Simulation summary

CdHg3Te4 (Amm2), In substituting for Hg (site 1 of 2), 1 in 12
functional: r²SCAN
energy of substitution: -0.1 eV